compound; symmetry; functional; 450 nm reflectance [%]; 550 nm reflectance [%]; 633 nm reflectance [%]; 650 nm reflectance [%]
hexagonal BaNi2In; P63/mmc; r²SCAN; 55; 49; 47; 48